Formula	Symmetry	System	Method	Remark	Result	experiment
rock salt NSc	-	barium substitutional on scandium, 1 of 16 replaced	MACE-MPA-0 (machine-learned potential)	-	substitution energy E<sub>sub</sub> 8.00 eV	-
AsGa<sub>3</sub>P<sub>2</sub>	P3m1, trigonal	(11-20) slab, 5.8 Å thick layer	PBEsol	-	IP 5.26 eV	-
Ta2NbC3	Immm	(001) surface, 18.9 Å film	r2SCAN	-	E<sub>vac</sub> − E<sub>F</sub> 4.07 eV	-
ordered Si<sub>0.5</sub>Sn<sub>0.125</sub>Ge<sub>0.375</sub>	P-43m, cubic	-	PBE	-	bulk modulus B<sub>0</sub> 68 GPa	-
MoTaS4	P-6m2	neutral Ta-on-Mo antisite, 24-atom cell, from the pure elements	PBE+rVV10L	doubtful: it includes the strain energy of another functional's geometry	E<sub>form</sub> -0.53 eV	-
AgTlSe (silver thallium selenide)	Pnma, orthorhombic	(010) slab, 9.2 Å thick layer	PBEsol	-	surface energy σ 0.33 J m-2	-
HfTi3O8	Immm	-	HSE06	-	theoretical E<sub>gap</sub> 3.46 eV	-
ordered Hf<sub>0.75</sub>Zr<sub>0.25</sub>Se<sub>1.5</sub>S<sub>0.5</sub>	-	sheet	PBE0@PBE	-	theoretical E<sub>gap</sub> 2.16 eV	-
Au<sub>3</sub>S<sub>5</sub>SeY<sub>3</sub>	R3, rhombohedral	-	PET-OMat-S (machine-learned potential)	-	V/N 25.2 Å^3/atom	-
ordered In<sub>0.5</sub>Ga<sub>0.5</sub>As<sub>0.5</sub>Sb<sub>0.5</sub>	R3m, rhombohedral	tellurium substitutional on arsenic (next to 1 Ga and 3 In), dopant: Te, 12.5%	PBE	-	a-axis lattice constant 4.429 Å; unit-cell parameter c 43.31 Å; average bond length at the dopant site (4 nearest neighbors) 2.882 Å; volume change per atom 2.378 %	-
CdZnCl4	P2/m	sheet, 3 layers	PBE	-	IP 7.83 eV	-
intermetallic PdAu	R-3m, rhombohedral	(11-20) slab, 10.1 Å thick layer	PET-MAD-S 1.6 (machine-learned potential)	-	surface energy σ 1.44 J m-2	-
AlBN<sub>2</sub>	Pmn2<sub>1</sub>, orthorhombic	(010) slab, 15.1 Å thick layer	LDA	-	IP 4.83 eV	-
Rb<sub>4</sub>Pd<sub>3</sub>Ni<sub>3</sub>S<sub>8</sub> (rubidium palladium nickel sulfide)	C2, monoclinic	neutral nickel antisite on the palladium site (site 3 of 3), 36-atom supercell, referenced to the pure elements	RPBE	doubtful: it includes the strain energy of another functional's geometry	E<sub>form</sub> -0.16 eV	-
intermetallic Mn<sub>2</sub>Cu<sub>3</sub>	C2/m, monoclinic	(100) slab, 7.3 Å thick layer	PBE	doubtful: it includes the strain energy of another functional's geometry	surface energy σ 2.10 J m-2	-
S<sub>4</sub>Se<sub>2</sub>W<sub>3</sub>	Cm, monoclinic	neutral tungsten monovacancy (next to 5 S and 1 Se), 27-atom supercell, referenced to the pure elements	PBE	doubtful: it includes the strain energy of another functional's geometry	E<sub>form</sub> 6.06 eV	-
MgTaNbO<sub>6</sub> (magnesium tantalum niobium oxide)	P4<sub>2</sub>nm, tetragonal	(100) slab, 9.5 Å thick layer	PBE	-	surface energy σ 0.87 J m-2	-
B3 AlP	-	-	MS2	-	theoretical E<sub>gap</sub> 2.00 eV	band gap 2.43 eV (zinc blende, 298 K)
ordered Mo<sub>0.5</sub>W<sub>0.5</sub>Se<sub>3</sub>	P4cc, tetragonal	-	PBE	-	theoretical E<sub>gap</sub> 0.24 eV	-
SrAlSi (strontium aluminum silicide)	P-6m2, hexagonal	(11-20) slab, 8.5 Å thick layer	r²SCAN+D4	-	electronic DOS in a window of about ±0.2 eV centered on the Fermi energy 0.432 states/eV per atom	-
ordered Mg<sub>0.2</sub>Hg<sub>0.2</sub>Zn<sub>0.6</sub>S	Cm, monoclinic	neutral zinc monovacancy (site 2 of 3), cell size N<sub>atoms</sub> = 30	SCAN	doubtful: the moment doesn't fit the electron count, so bands are partly filled on this k-mesh	total spin magnetic moment of the cell 1.735 Bohr magnetons; largest atomic spin magnetic moment 0.239 Bohr magnetons	-
L12 AlFe<sub>3</sub>	-	-	PBEsol	-	V/N 11.7 Å^3/atom	-
Ag2CuIn	I-4m2	(100) surface, 8.1 Å film	PBE+D3(BJ)	-	theoretical E<sub>gap</sub> 0.00 eV	-
intermetallic TaWMoRu	F-43m, cubic	gold substitutional on ruthenium, 1 of 8 replaced	optB88-vdW	-	electronic DOS in a window of about ±0.4 eV centered on the Fermi energy 0.766 states/eV per atom	-
GeBi2Te4	R-3m	sheet, 1 layer	SCAN	-	conduction band minimum below the vacuum level 4.20 eV	-
Y<sub>2</sub>O<sub>3</sub> (yttrium oxide)	R-3c, rhombohedral	-	r2SCAN	-	ΔE<sub>f</sub> -3.84 eV/atom	Y2O3 (Ia-3): formation enthalpy -1907 kJ/mol (298 K)
HfPtGe<sub>2</sub> (hafnium platinum germanide)	Pmn2<sub>1</sub>, orthorhombic	(100) slab, 5.8 Å thick layer	PBEsol	-	E<sub>vac</sub> − E<sub>F</sub> 4.32 eV	-
GaP (gallium phosphide)	-	(110) film, about 10 Å thick, with arsenic in place of the outermost phosphorus	PBE0@PBE	-	theoretical E<sub>gap</sub> 2.05 eV	-
intermetallic PdNi<sub>2</sub>	P-3m1, trigonal	(11-20) slab, 5.3 Å thick layer	vdW-DF-cx	-	electronic DOS in a window of about ±0.2 eV centered on the Fermi energy 2.000 states/eV per atom; near-E<sub>F</sub> spin polarization -84.43 %; largest atomic spin magnetic moment 0.862 Bohr magnetons	-
NiO<sub>3</sub>Sb	R3, rhombohedral	neutral antimony antisite on the nickel site (site 1 of 2), 40-atom supercell, referenced to the pure elements	RPBE	doubtful: it includes the strain energy of another functional's geometry	E<sub>form</sub> 3.84 eV	-
ordered Ga<sub>0.5</sub>Al<sub>0.5</sub>P<sub>0.5</sub>Sb<sub>0.5</sub>	R3m, rhombohedral	neutral gallium antisite on the aluminum site, 28-atom supercell, referenced to the pure elements	PBE	-	E<sub>form</sub> 0.32 eV	-
YScN<sub>2</sub> (yttrium scandium nitride)	P4/mmm, tetragonal	-	PBEsol	-	bulk modulus B<sub>0</sub> 180 GPa	-